Computed values

| Compound | Symmetry | System | Method | Remark | CBM depth below vacuum [eV] | experiment |
|---|---|---|---|---|---|---|
| C | - | oxygen on a lattice site (OC) in a sheet, 1 out of 32 | LDA | - | 3.8 | - |
| hexagonal BN | P-6m2 | sheet, 2L | revPBE | doubtful | 1.2 | BN (cubic, F-43m): electron affinity = -0.3 eV |